Calculated properties

MACE-MPA-0 (machine-learned potential) run on CaAlCl5 [No. 15] finished: volume = 26.3 Å^3/atom